With SCAN+rVV10, we obtain for Ti substituting for Hf (site 1 of 2) in Hf4TaSe10 (P-1) (1 in 8) a density of states within about 0.4 eV of the Fermi level of 0.302 states/eV per atom.
With PBEsol, we obtain for As substituting for Si (site 3 of 5) in Ti4Nb4Si5Ge3 (Pm) (1 in 10) a density of states within about 0.4 eV of the Fermi level of 0.548 states/eV per atom.
Calculations on a substitutional Mn impurity at the Mg site in magnesium aluminate (I4_1/amd) (1 in 4) with PBEsol+DMFT yield a largest lasting moment of a d shell in the paramagnet of 4.823 μB and a largest instantaneous moment of a d shell of 4.841 μB.
With rVV10, we obtain for SbAsTe3 (Pnma) a volume of 33.0 Å³/atom.
With PBEsol, we obtain for In7Au2Sr3 (100) (C2/m) (10.0 Å film) a surface energy of 0.64 J/m2.
With HSE06, we obtain for a neutral vacancy on the Zn sublattice in ZnHgCd2Se4 (P-4m2) (32-atom cell) (remark: doubtful: the run may have ended in a false, metastable or unconverged electronic or spin state) a calculated widest gap near the Fermi level of 1.070 eV.
With r2SCAN+rVV10, we obtain for TiV2Ge2 (P4/mbm) a density of states within about 0.4 eV of the Fermi level of 0.512 states/eV per atom.
With PBEsol, we obtain for BiPbO2F (P2_1/m) a bulk modulus of 54 GPa.
Calculations on Al2Ti6C (111) (Fm-3m) (9.4 Å film) with LDA yield a magnetic moment of 0.15 μB/atom.
With r2SCAN, we obtain for Pb substituting for Mn in Na3Mn2SbO6 (C2/m) (1 in 6) a substitution energy of 3.06 eV.
Calculations on a substitutional Cl impurity at the S site in ZnY6Te3S2 (C2/m) (1 in 6) with r2SCAN+SOC (remark: doubtful: it includes the strain energy of another functional's geometry) yield a substitution energy of 1.52 eV.
Calculations on Pd5Te (010) (Cmmm) (11.5 Å film) with r2SCAN+SOC (remark: doubtful: it includes the strain energy of another functional's geometry) yield a surface energy of 1.60 J/m2.
With PBEsol, we obtain for the (11-20) surface of Mg7Pd2Ag (P3m1) (6.9 Å film) (remark: doubtful: the cell's symmetry or starting geometry may have kept it from a lower structure) a density of states within about 0.2 eV of the Fermi level of 0.502 states/eV per atom.
With HISS, we obtain for the (010) surface of Ag2Al (Cm) (7.3 Å film) a work function of 4.30 eV.
With PET-MAD-S 1.6 (machine-learned potential), we obtain for Sn5In4 (C2/m) (remark: doubtful: it relaxed to a cell whose proportions differ from the given one's by over 8%) a shear modulus (Hill average) of 5.26 GPa, a Young's modulus (Hill average) of 15.19 GPa, a Poisson's ratio (Hill average) of 0.443, a longitudinal speed of sound in a polycrystal of 2.668 km/s, a transverse speed of sound in a polycrystal of 0.851 km/s and an elastic Debye temperature of 96.49 K.
With HSE06, we obtain for a substitutional N impurity at the O site in vanadium(III) oxyfluoride (Pnma) (1 in 8) a calculated widest gap near the Fermi level of 2.612 eV, a calculated gap between filled and empty levels of 2.612 eV, a net spin moment of the cell of 15 μB and a largest spin moment on one atom of 1.698 μB.